DFT results

Crystal; Space group; Case; Theory; Remark; ²⁵Mg A-tensor eigenvalue closest to zero [MHz]; ²⁵Mg principal hyperfine coupling constant of intermediate magnitude [MHz]; ²⁵Mg HFC principal component A_ii (largest in magnitude) [MHz]
MgO; Fm-3m, #225; Os replacing Mg, charge -1, spin 1/2, about D4h symmetry, nucleus: Mg with 6 O at 2.07 to 2.16 Å, 2.94 Å from the atom with the most spin, mean of 8 alike; HSE06; the isotropic part lacks core polarization; -0.42; -0.48; -0.97
wurtzite GaN; -; Mg replacing Ga next to Mg replacing Ga, charge -1, spin 1/2, about Cs symmetry, nucleus: Mg with 4 N at 2.00 to 2.14 Å, part of the defect, 2.14 Å from the atom with the most spin; HSE06; the isotropic part lacks core polarization; 1.71; 6.52; 6.54
zincite (ZnO); -; Cu replacing Zn next to Mg replacing Zn, charge +1, spin 1, about C1 symmetry, nucleus: Mg with 4 O at 1.95 to 1.97 Å, part of the defect, 3.29 Å from the atom with the most spin; HSE06; the isotropic part lacks core polarization; 0.17; 0.49; 0.50
wurtzite AlN; P63mc; Hf on Al's site next to Mg on Al's site, charge +1, spin 1/2, about Cs symmetry, nucleus: Mg with 4 N at 1.99 to 2.18 Å, part of the defect, 2.18 Å from the atom with the most spin; HSE06; the isotropic part lacks core polarization; 3.36; 9.97; 10.0